We ran DFT (r2SCAN) on AlBeY$_{2}$BO$_{7}$ (#4) and found that its main component V$_{zz}$ of the EFG tensor at Be is -0.30 ×10²¹ V/m², its electric field gradient asymmetry η at the beryllium nucleus is 0.15, its unsigned quadrupole coupling constant (QCC) of Be is 0.381 MHz, its highest zero-field quadrupole resonance frequency of the Be nuclei is 0.191 MHz, its main component V$_{zz}$ of the EFG tensor at Al is 1.03 ×10²¹ V/m² and its electric field gradient asymmetry η at the aluminum nucleus is 0.56.

When VKF$_{4}$ (#33) is calculated with r2SCAN+U shifted to the HSE06 gap, the index of refraction for a-polarized light (589 nm) is 1.51, the index of refraction for b-polarized light (589 nm) is 1.47 and the c-axis refractive index at 589 nm is 1.46.

We ran DFT (r2SCAN) on PrRe2 (P63/mmc) and found that its praseodymium 5d density of states at the Fermi energy per eV per praseodymium atom is 0.33 and its rhenium 5d density of states at the Fermi energy per eV per rhenium atom is 0.85.

When Sn$_{2}$Au$_{2}$Sb (#9) is calculated with r2SCAN+rVV10, the density of states at the Fermi level is 0.39 per eV per atom.

We ran DFT (r2SCAN) on SrZn2Ga2 (I4/mmm) (remark: metallic, and in good metals electrons carry most of the heat) and found that its B/G is 1.48, its longitudinal speed of sound is 4.42 km s⁻¹, its transverse sound velocity is 2.63 km s⁻¹, its Debye sound velocity v$_{D}$ is 2.91 km s⁻¹, its Θ$_{D}$ is 319 K and its amorphous limit of the lattice thermal conductivity is 0.73 W/mK.

When In$_{7}$Sc (#225) is calculated with DFT (r2SCAN), the shortest In–In bond length is 3.27 angstrom and the closest Sc–In contact distance is 3.27 angstrom.

When RuCrSr$_{4}$O$_{8}$ (#65) is calculated with r2SCAN+U, the electron effective mass m* is 2.50 m_0.

When BiTi$_{2}$Sb$_{3}$ (#42) is calculated with DFT (r2SCAN), the atomic volume is 22.3 Å³ per atom.

When C7H13BCl3NTi (P21) is calculated with r2SCAN+rVV10, the average partial charge on nitrogen by Bader partitioning is -1.57 e, the average partial charge on hydrogen by Bader partitioning is 0.04 e, the average partial charge on titanium by Bader partitioning is 1.92 e, the average partial charge on boron by Bader partitioning is 2.05 e, the average partial charge on carbon by Bader partitioning is -0.17 e and the average partial charge on chlorine by Bader partitioning is -0.59 e.

When In$_{3}$LaTe$_{4}$ (#166) is calculated with r2SCAN+rVV10, the optical reflectivity R at 450 nm is 50 %, the optical reflectivity R at 550 nm is 42 %, the optical reflectivity R at 633 nm is 38 % and the optical reflectivity R at 650 nm is 36 %.

When Ga$_{6}$TcGd$_{2}$ (#225) is calculated with DFT (r2SCAN), the avg. Bader vol. (Gd) is 18.1 Å^3, the avg. Bader vol. (Tc) is 20.1 Å^3 and the avg. Bader vol. (Ga) is 18.9 Å^3.

We ran r2SCAN shifted to the HSE06 gap on UNd$_{3}$O$_{6}$Cl$_{3}$ (#176) and found that its ordinary-ray index of refraction at a wavelength of 589 nm is 2.15 and its c-axis refractive index at 589 nm is 2.20.

We ran r2SCAN+rVV10 on MoTaS$_{4}$ (#8) and found that its hydrostatic pressure coefficient of the energy gap is -21.6 meV/GPa, its calculated ∂E$_{g}$/∂(ln V) is 0.87 eV, its calculated change in the smallest direct energy gap per unit volumetric strain is 0.71 eV, its normalized volume derivative of the magnetic moment, (V/M)(dM/dV) is 2.04 and its modulus of hydrostatic compression is 40.2 GPa.

We ran r2SCAN+rVV10 on C$_{14}$H$_{18}$Cl$_{2}$N$_{2}$Pd (#2) and found that its electron DOS mass m$_{de}$ is 8.3 m_0, its effective density of states in the conduction band at 300 K is 6e+20 cm⁻³, its spacing of the two lowest CBs is 0.44 eV, its effective mass (holes) is 36 m_0, its density of states effective mass of holes is 16 m_0 and its effective valence band density of states (300 K) is 1.5e+21 cm⁻³.

We ran DFT (r2SCAN) on CuLi$_{2}$SbS$_{4}$ (#121) and found that its energy separation ΔE to the next valence band is 0.00 eV.

When C$_{5}$H$_{5}$CdCl$_{3}$N$_{4}$ (#14) is calculated with r2SCAN+rVV10, the ΔH$_{f}$ is -0.30 eV atom⁻¹.

We ran DFT (r2SCAN) on Ir$_{3}$NiSc$_{2}$Si$_{4}$ (#115) and found that its scandium 3d density of states at the Fermi energy per eV per scandium atom is 0.62, its nickel 3d density of states at the Fermi energy per eV per nickel atom is 0.31, its iridium 5d density of states at the Fermi energy per eV per iridium atom is 0.31 and its silicon 3p density of states at the Fermi energy per eV per silicon atom is 0.23.

We ran r2SCAN+rVV10 on C$_{12}$H$_{14}$B$_{2}$F$_{8}$N$_{2}$ (#14) and found that its number of electrons in occupied 2p states per N atom is 3.1, its band center ε_2p − E$_{VBM}$ of occupied N states is -5.90 eV, its number of electrons in occupied 2p states per F atom is 5.6 and its band center ε_2p − E$_{VBM}$ of occupied F states is -3.03 eV.

We ran DFT (r2SCAN) on Y6Ru2Ga (Immm) and found that its ΔH$_{f}$ is -0.39 eV atom⁻¹.

We ran DFT (r2SCAN) on ordered Mg$_{0.6}$Zn$_{0.4}$ (#71) and found that its interband ε$_{2}$ at 3 eV is 6.1 and its interband ε$_{2}$ at 5 eV is 1.3.

When Rb2Cr3As3 (Amm2) is calculated with DFT (r2SCAN), the elastic constant C$_{44}$ is 19.0 GPa, the elastic constant C$_{55}$ is 13.5 GPa and the elastic constant C$_{66}$ is 14.7 GPa.

We ran DFT (r2SCAN) on Sn$_{2}$MgLi$_{6}$ (#58) and found that its atomic volume is 17.9 Å³ per atom.

When Tl$_{3}$CdLi$_{8}$ (#8) is calculated with DFT (r2SCAN), the shortest Li–Li bond length is 2.79 angstrom, the closest Li–Tl contact distance is 2.79 angstrom and the closest Li–Cd contact distance is 2.83 angstrom.

When Mg7(HAsO4)4(AsO4)2 (P-1) is calculated with DFT (r2SCAN), the shear modulus of elasticity is 51.1 GPa, the Young's modulus E is 130 GPa, the Poisson's ratio ν is 0.27, the mass per unit volume is 3.65 g cm⁻³, the modulus of hydrostatic compression is 93.5 GPa and the universal anisotropy is 0.23.